Computed values

RPBE//r²SCAN+rVV10 predicts that the reaction SbH3(g) → SbH2* + H* (dissociative adsorption; SbH2 goes to the Ga atom and H to the Sb atom) at two bonded surface atoms (bare Ga and bare Sb) on clean GaSb(110) (1.58 nm² cell) (remark: r2SCAN+rVV10 missed its lab check on barriers) has an E_a (relative to the adsorbed state) of 0.76 eV, a transition state energy with respect to the isolated reactants of 0.73 eV and a reverse barrier of 0.53 eV.

HSE06-D3(BJ)//r²SCAN+rVV10 predicts that the etch step (*Ge)(*GeF)GeF2 + HCl(g) → (*Ge)GeClF2 + *GeHF (HCl breaking the Ge-Ge chain bond; once the site has reacted with 1 F2) on F-terminated Ge(110) (one F per surface Ge atom) (1.36 nm² cell) (remark: r2SCAN+rVV10 missed its lab check on barriers) has a forward barrier from the adsorbed state of 1.55 eV, a barrier height relative to the separated reactants of 1.22 eV and a reverse barrier of 1.43 eV.

PBE0-D3(BJ) on r²SCAN+rVV10 geometries gives the reaction Hf-O + HCl → Hf-Cl + H-O of one molecule with one Hf-O bond in amorphous Hf2Si2O5N2 (at the bond with the lowest transition state found) (remark: barely checked against measurements; a learned potential made the glass; probably about 0.2 eV too low, to judge by coupled cluster on molecules; the search is unsure in glasses with a metal; the molecule may have easier ways to react; the attacked bond doesn't fully break) a transition-state energy above the molecule's lowest state beside the bond of 0.08 eV.

r²SCAN+rVV10 gives the reaction H2O(g) → OH* + H* (dissociative adsorption; OH goes to the In atom and H to the Sb atom) at two bonded surface atoms (bare In and bare Sb) on adsorbate-free InSb(110) (1.80 nm² cell) (remark: this method missed its lab check on barriers) an E_a (relative to the adsorbed state) of 1.64 eV, a transition state energy with respect to the isolated reactants of 0.88 eV and a reverse barrier of 0.50 eV.

rev-vdW-DF2//r²SCAN+rVV10 gives the reaction O-InMe2* + MeOH → O-InMe(OMe)* + CH4 (co-reactant's ligand exchange; following O-H* + InMe3 → O-InMe2* + CH4; the grafted In is bonded to one O and one OH of the surface) on (101) face of α-cristobalite (SiO2) bearing 4.9 single silanols (≡Si–OH) per square nanometre (1.63 nm² cell) (remark: r2SCAN+rVV10 missed its lab check on barriers) a forward barrier from the adsorbed state of 1.15 eV, an E_TS relative to the separated reactants of 0.32 eV and an E_a,rev (from adsorbed products) of 1.35 eV.

HSE06-D3(BJ)//r²SCAN+rVV10 predicts that the reaction O-Sn(OMe)3* + H2O → O-Sn(OH)(OMe)2* + MeOH (co-reactant's ligand exchange; following O-H* + Sn(OMe)4 → O-Sn(OMe)3* + MeOH; the grafted Sn is bonded to two O of the surface) on hydroxylated bixbyite In2O3(111), with 3.4 bridging OH per nm² (1.78 nm² cell) (remark: r2SCAN+rVV10 missed its lab check on barriers; the barrier may be largely the molecule's release from another site) has an E_a (relative to the adsorbed state) of 1.02 eV, a transition state energy with respect to the isolated reactants of -0.18 eV, an activation energy of the reverse reaction starting from the adsorbed products of 0.04 eV and an overall reaction barrier, maximum energy rise from any state to a subsequent state, including product desorption of 1.32 eV.

r²SCAN+rVV10 predicts that the reaction H(g) + CH3* → CH4(g) (abstraction by a radical) at a surface C atom at a step's edge on otherwise H-covered 4H-SiC(0001) with bilayer steps (a neighbouring C bears H, 2.62 nm² cell) (remark: this method missed its lab check on barriers) has an E_a (relative to the adsorbed state) of 0.90 eV, a transition state energy with respect to the isolated reactants of 0.80 eV, an activation energy of the reverse reaction starting from the adsorbed products of 2.43 eV and an overall reaction barrier, maximum energy rise from any state to a subsequent state, including product desorption of 0.90 eV.

rev-vdW-DF2//r²SCAN+rVV10 predicts that the reaction H2O(g) + Cl* → OH* + HCl(g) (exchange with a surface group; the molecule's H atom bonds to the surface group's Cl atom, and the rest of the molecule stays on the surface) at a surface Al atom on otherwise adsorbate-free AlN(10-10) surface (a neighbouring N bears H, 1.23 nm² cell) (remark: not checked against measurements; a barrierless path may exist; the saddle may be that of another motion) has an E_a (relative to the adsorbed state) of 0.24 eV, a transition state energy with respect to the isolated reactants of 0.24 eV, an activation energy of the reverse reaction starting from the adsorbed products of 0.37 eV and an overall reaction barrier, maximum energy rise from any state to a subsequent state, including product desorption of 0.72 eV.

r²SCAN+rVV10 predicts that the reaction La-O + H2O → La-OH + H-O of one molecule with one La-O bond in amorphous La2Hf2O7 (at one 2.5 Å bond picked for a low product, with the attacked La bonded to 7 O, and the leaving O to 2 Hf and 1 La at angles of 105° and 108° to the bond) (remark: barely checked against measurements; a learned potential made the glass; other bonds change too; probably about 0.2 eV too low, to judge by coupled cluster on molecules; the search is unsure in glasses with a metal; next to no barrier is left with zero-point energy; the attacked bond doesn't fully break) has a transition-state energy above the molecule's lowest state beside the bond of 0.12 eV.

r²SCAN+rVV10 gives the etch step Cl2(g) → Cl (held as an anion, near the surface but with no covalent bond to it) + Cl (on the site's own Ge and its neighbour Si), with the surface's Ge-Si (the named bond) parted (the first reaction of Cl2 near the Ge-Si dimer bond of (*Si)2(*SiCl)GeCl) on Si0.5Ge0.5(100)-(2×1), with one Cl on each dimer atom (near the site: one Si atom starts bonded to Cl at 2.04, Ge at 2.38, Ge at 2.39, Ge at 2.46 Å, 1.22 nm² cell) (remark: this method missed its lab check on barriers; another bond may react more easily; one random arrangement of the alloy) an activation energy E_a, referenced to the adsorbed state of 0.54 eV, a TS energy relative to separated reactants of 0.33 eV, a reverse barrier of 0.62 eV and a highest overall barrier between any state and a later state on the energy profile of 0.54 eV.

HSE06-D3(BJ)//r²SCAN+rVV10 gives the reaction O-H* + ZnEt2 → O-ZnEt* + C2H6 (first ligand exchange) on hydroxylated α-Al2O3(0001) surface bearing 5.1 terminal OH and 5.1 bridging OH per nm² (1.37 nm² cell) (remark: r2SCAN+rVV10 missed its lab check on barriers) a forward barrier from the adsorbed state of 0.65 eV, an E_TS relative to the separated reactants of -0.10 eV, an E_a,rev (from adsorbed products) of 2.10 eV and an effective barrier with desorption included (largest climb from any state to a later one along the reaction path) of 0.65 eV.

rev-vdW-DF2//r²SCAN+rVV10 gives the reaction O-H* + ZrCl4 → O-ZrCl3* + HCl (first ligand exchange) on hydroxyl-terminated hexagonal La2O3(0001) with a surface OH density of 10.0 nm⁻² (1.20 nm² cell) (remark: r2SCAN+rVV10 missed its lab check on barriers; a higher saddle may lie on the way) an activation energy from an intermediate of 0.85 eV, a transition state energy with respect to the isolated reactants of -2.67 eV, a reverse activation barrier with an intermediate as starting state of 0.87 eV and an overall reaction barrier, maximum energy rise from any state to a subsequent state, including product desorption of 1.30 eV.